DFT results

[r2SCAN+U] KNiSnO4 [C2]: net magnetization = 0.00 μB per atom
[PBE] SrBe2As2 [P-3m1]: net magnetization = 0.00 μB per atom
[r2SCAN+rVV10] silver selenogallate [P-4m2]: net magnetization = 0.00 μB per atom
[r2SCAN+rVV10] CsLaSe2 [R-3m]: net magnetization = 0.00 μB per atom
[r2SCAN] V3GaH2 [Ama2]: net magnetization = 0.00 μB per atom
[PBE] holmium tetraboride [P4/mbm] (remark: 4f moments left out): net magnetization = 0.00 μB per atom
[HSE06] Ba3FeO4 [P63/m]: net magnetization = 0.50 μB per atom
[r2SCAN] Sc5Ga3 [I4/mcm]: net magnetization = 0.12 μB per atom
[r2SCAN+rVV10] post-aragonite strontium carbonate [Pmmn]: net magnetization = 0.00 μB per atom
[r2SCAN] NiMnS2 [P3m1]: net magnetization = 0.00 μB per atom
[r2SCAN] GeOS [R-3]: net magnetization = 0.00 μB per atom
[r2SCAN] sodium tetrafluoroscandate [P1]: net magnetization = 0.00 μB per atom